CdSe₆Zn₅ (R3m, No. 160) was studied in HSE (remark: doubtful: it includes the strain energy of another functional's geometry), where its formation energy per atom equals -0.84 eV/atom. Ag₂S₂Se₂SiZn (C2, No. 5) was studied in MACE-MPA-0 (machine-learned potential), where its formation energy per atom equals -0.44 eV/atom. Within HSE, PbSn2Se2Te (P3m1) (remark: doubtful: it includes the strain energy of another functional's geometry) is found to have a formation energy per atom of -0.41 eV/atom. AlLu (Pm-3m, No. 221) was studied in HSE, where its formation energy per atom equals -0.43 eV/atom. B₂Ir₃Sr (P6/mmm, No. 191) was studied in GGA-PBEsol, where its formation energy per atom equals -0.50 eV/atom. Within r2SCAN+rVV10, O₆Pb₂Ti (P-31m, No. 162) is found to have a formation energy per atom of -1.66 eV/atom. VNbC2 (R-3m) was studied in GGA-PBEsol, where its formation energy per atom equals -0.54 eV/atom. BaSi2 (P6/mmm) was studied in RPA@r2SCAN (remark: doubtful: it includes the strain energy of another functional's geometry), where its formation energy per atom equals -0.34 eV/atom. As measured, BaSi2 (Pnma) has a formation enthalpy of -36.6 kcal/mol, or -0.529 eV/atom (298 K).